Simulation summary

- freestanding (001)-oriented monoclinic HfO<sub>2</sub> (P21/c) thin film with a thickness of 2 cation layers, bare slab, in-plane cell relaxed, areas from the unrelaxed cell: one-shot HSE06 on r2SCAN+rVV10 orbitals and geometries (remark: not checked against measurements; the film left that phase as it relaxed, and what it became depends on the search; the k-mesh can miss a band edge) ionization energy averaged over both surfaces 9.54 eV, depth of the conduction band minimum below the vacuum level, averaged over both faces 2.63 eV, theoretical E<sub>gap</sub> (counting any surface states) 6.9 eV
- freestanding (010)-oriented monoclinic ZrO<sub>2</sub> (P21/c) thin film with a thickness of 6 cation layers, 1 O replaced by NH on each surface per 27 Å² cell: HSE06 on r2SCAN+rVV10 geometries (remark: not checked against measurements; sensitive to the arrangement of H; the k-mesh can miss a band edge) ionization energy averaged over both surfaces 6.95 eV, depth of the conduction band minimum below the vacuum level, averaged over both faces 2.66 eV, theoretical E<sub>gap</sub> (counting any surface states) 4.3 eV
- freestanding (-111)-oriented monoclinic Hf<sub>0.5</sub>Zr<sub>0.5</sub>O<sub>2</sub> (P21/c) thin film with a thickness of 5 cation layers, alternating planes of hafnium and zirconium, uptake of 3 HCl per 44 Å² cell on each face: r2SCAN+rVV10 (remark: not checked against measurements; sensitive to the arrangement of H; the k-mesh can miss a band edge) ionization energy averaged over both surfaces 8.09 eV, depth of the conduction band minimum below the vacuum level, averaged over both faces 4.45 eV, theoretical E<sub>gap</sub> (counting any surface states) 3.6 eV